DFT results

Ba3Rh2BiO9 (space group P-3m1), neutral Ba vacancy (site 2 of 2), 30-atom cell; DFT-r2SCAN (remark: doubtful: the moment doesn't fit the electron count, so bands are partly filled on this k-mesh); total spin magnetic moment of the cell: 7.876 μ_B; largest local spin magnetic moment μ_spin: 1.025 μ_B